Within HSE06@PBE, monoclinic SnSi3O8 (space group C2/m) is found to have a calculated minimum vertical band gap of 5.475 eV.